Cmcm Nb2B3(111) on Fm-3m VH2(110); r2SCAN+rVV10; interface separation energy 3.16 J/m2; shortest film–substrate distance 1.63 Å; interfacial contact potential 0.334 eV
R3m MoS2(0001) on P-6m2 GaSe(0001); r2SCAN+rVV10; interface separation energy 0.254 J/m2; shortest film–substrate distance 3.52 Å; dipole potential step across the interface 0.0921 eV
Re(0001)/HfSiO4(100); r2SCAN+rVV10 (remark: this method failed a lab check: a work of adhesion's change between two substrates); work of interfacial separation per unit area 1.12 J/m2; work of adhesion W_ad (at most 2γ_metal) 1.12 J/m2; Young contact angle θ_Y 131 deg
NiSi2(111) [Fm-3m] on a MgSiAs2(110) [I-42d] substrate; r2SCAN+rVV10 (remark: this method failed a lab check: work of separation); interface separation energy 1.17 J/m2
BaNiO3(10-10) [P63/mmc] on a WSe2(0001) [P63/mmc] substrate; r2SCAN+rVV10; interface separation energy 0.350 J/m2; shortest film–substrate distance 3.37 Å; dipole potential step across the interface -0.362 eV
Sr2Sn(100) [Pnma] on a ZnO(10-10) [P63mc] substrate; r2SCAN+rVV10; interface separation energy 1.57 J/m2; shortest film–substrate distance 2.39 Å; dipole potential step across the interface -2.08 eV
Au(111) [Fm-3m] on a TiN(100) [Fm-3m] substrate, coincidence cell 2; r2SCAN+rVV10; interface separation energy 1.62 J/m2; shortest film–substrate distance 2.73 Å; interfacial contact potential 2.36 eV
MgAl2O4(111) [Fd-3m] on a ZnGa2O4(111) [Fd-3m] substrate, coincidence cell 3; r2SCAN+rVV10; interface separation energy 5.03 J/m2; shortest film–substrate distance 1.93 Å; dipole potential step across the interface -1.01 eV
Mo(110) [Im-3m] on a Si(110) [Fd-3m] substrate; r2SCAN+rVV10 (remark: this method failed a lab check: work of separation); interface separation energy 4.01 J/m2
AlInN2(100) [Pmc21] [wurtzite (11-20)] on a CaBr2(110) [Pnnm] substrate; r2SCAN+rVV10; interface separation energy 0.752 J/m2; shortest film–substrate distance 2.41 Å; dipole potential step across the interface -0.239 eV
HgCdO2(100) [C2/m] on a SrHBr(001) [P4/nmm] substrate; r2SCAN+rVV10; interface separation energy 0.380 J/m2; shortest film–substrate distance 2.80 Å; dipole potential step across the interface -0.214 eV
LaRh2(111) [Fd-3m] on a NbIr(110) [P4/mmm] substrate; r2SCAN+rVV10; interface separation energy 3.46 J/m2; shortest film–substrate distance 2.42 Å; interfacial contact potential -1.57 eV